B20 RuSi, Pd_i center by HSE06 -> nearest-neighbor Pd-Si distance (charge state 0) 2.13 Å, nearest-neighbor Pd-Si distance (charge state -1) 2.13 Å